Crystal & Space group & Case & Method & Remark & Lowest thermodynamically stable charge state [e] \\
\hline
2H-MoS2 & P63/mmc & Bi on Mo's site & DD-RSH-CAM & a charge may not be stable; this method missed its lab check & -2 \\
polar orthorhombic ZrO2 & - & chromium incorporated on the zirconium sublattice & DD-RSH-CAM & a charge may not be stable; the carriers may be the host's own; this method missed its lab check & -3 \\
monoclinic As2Se3 & P21/c & Hf on As's site, on the 4e site with 3 Se neighbours at a mean 2.42 Å & DD-RSH-CAM & a charge may not be stable; this method missed its lab check & -3 \\
Si2ON2 & Cmc21 & Cr on Si's site & HSE & a charge may not be stable; a further charge may be stable; the carriers may be the host's own; this method missed its lab check & -4 \\
tetragonal BaTiO3 & - & ruthenium incorporated on the titanium sublattice & HSE & the perfect host is probably unstable at 0 K & -2 \\
cubic AlAs & - & interstitial boron atom & DD-RSH-CAM & a lower state may be missing; this method missed its lab check & -1 \\
cubic BN & F-43m & interstitial titanium atom & DD-RSH-CAM & a lower state may be missing; a charge may not be stable; this method missed its lab check & -2 \\
beta-Si3N4 & P63/m & Sc on Si's site & r2SCAN with HSE06 band edges & a further charge may be stable; a charge may not be stable; the carriers may be the host's own; this method missed its lab check & -2 \\
3C-SiC & F-43m & germanium incorporated on the carbon sublattice & HSE & - & 0.00 \\
tetragonal GeSi3 & P-4m2 & palladium incorporated on the germanium sublattice, ordered phase of the alloy & DD-RSH-CAM & a charge may not be stable; this method missed its lab check & -1 \\
monoclinic InAl7N8 & Cm & arsenic incorporated on the nitrogen sublattice, ordered compound, not a random alloy, Wyckoff site 2a, 4 × Al at d_avg = 1.94 Å & HSE & a further charge may be stable & 0.00 \\
cubic In2O3 & - & aluminum incorporated on the indium sublattice, lattice site of multiplicity 8 and Wyckoff letter a, bonded to 6 O, bond lengths averaging 2.18 Å & HSE & - & 0.00 \\
orthorhombic YF3 & Pnma & tin incorporated on the yttrium sublattice & HSE & the carriers may be the host's own; a charge may not be stable; this method missed its lab check & -3 \\
tetragonal PbTiO3 & P4mm & interstitial chromium atom & r2SCAN with HSE06 band edges & a lower state may be missing; a further charge may be stable & 0.00 \\
wurtzite GaN & - & iron incorporated on the gallium sublattice & DD-RSH-CAM & this method missed its lab check & -1 \\
beta-Ga2O3 & C2/m & interstitial Co & HSE & a lower state may be missing; a further charge may be stable; this method missed its lab check & 0.00 \\
rhombohedral GeTe & - & rhenium incorporated on the germanium sublattice & r2SCAN+rVV10 with HSE06 band edges & this method missed its lab check & -1 \\
cubic InP & F-43m & oxygen incorporated on the phosphorus sublattice & HSE & a charge may not be stable; this method missed its lab check & -1 \\
diamond cubic Si & Fd-3m & Re on Si's site & HSE & - & -1 \\
ordered inverse spinel Zn2SnO4 & P4122 & interstitial magnesium atom & DD-RSH-CAM & a further charge may be stable; a lower state may be missing; this method missed its lab check & 0.00 \\
monoclinic HfZrO4 & P21 & chromium incorporated on the hafnium sublattice, ordered phase of the alloy & DD-RSH-CAM & the carriers may be the host's own; a charge may not be stable; this method missed its lab check & -3 \\
ferroelectric orthorhombic HfO2 & - & silver incorporated on the hafnium sublattice & HSE & - & -3 \\
B-Ta2O5 & C2/c & interstitial Ar & r2SCAN with HSE06 band edges & a lower state may be missing; the carriers may be the host's own; a further charge may be stable & 0.00 \\
monoclinic Al7BN8 & Cm & tantalum incorporated on the aluminum sublattice, alloy with ordered site occupancy, 4b crystallographic site with 4 adjacent nitrogen atoms, 1.90 Å away on average & r2SCAN with HSE06 band edges & a charge may not be stable; the carriers may be the host's own; a further charge may be stable & -3 \\
cubic Y2O3 & - & lanthanum incorporated on the yttrium sublattice, lattice site of multiplicity 8 and Wyckoff letter a, bonded to 6 O, bond lengths averaging 2.28 Å & r2SCAN with HSE06 band edges & the carriers may be the host's own; a charge may not be stable & -1 \\
rutile SnO2 & P42/mnm & phosphorus incorporated on the oxygen sublattice & r2SCAN with HSE06 band edges & a further charge may be stable; this method missed its lab check & 0.00 \\
rhombohedral YOF & R-3m & S on O's site & HSE & a further charge may be stable; a charge may not be stable; the carriers may be the host's own & -3 \\
wurtzite AlN & - & carbon incorporated on the nitrogen sublattice & r2SCAN with HSE06 band edges & a further charge may be stable; this method missed its lab check & -1 \\
zinc-blende ZnSe & - & interstitial silicon atom & r2SCAN with HSE06 band edges & a lower state may be missing; a charge may not be stable & -1 \\
monoclinic ScAl7N8 & Cm & interstitial titanium atom, ordered phase of the alloy & HSE & a lower state may be missing; a charge may not be stable; a further charge may be stable; this method missed its lab check & -3 \\
MgAl2O4 spinel & Fd-3m & interstitial B & HSE & a lower state may be missing; a charge may not be stable; this method missed its lab check & -3 \\
FeSi-type RuSi & - & interstitial arsenic atom & r2SCAN with HSE06 band edges & a lower state may be missing; this method missed its lab check & 0.00 \\